Calculated properties

Cl at the Σ3 (112)[1-10] symmetric tilt grain boundary (coherent twin) in bcc Mo, 1.37 solute atoms per nm² | RPBE (remark: the same calculation in r2SCAN missed its lab check) | minimum segregation energy over all sites, relative to the most stable bulk Mo site (negative if bound): -0.55 eV